DFT results

(110) surface of molybdenum with a 2×1 superstructure of oxygen in threefold hollows at half-monolayer coverage, Si atom (in C3H9Si; bonded to 3 C, and to O of the surface) of reacted SiMe3Cl (split into C3H9Si (on O) and Cl (on Mo)), surface concentration Γ = 0.89 nm⁻²; PBEsol ΔSCF on r2SCAN+rVV10 geometries (remark: not checked against measurements; other products may be lower); binding-energy shift ΔE_B of the Si 2p3/2 level from that of Si bound to 3 C and Cl in gaseous (CH3)3SiCl after addition of the adsorbate-free surface's work function φ -0.94 eV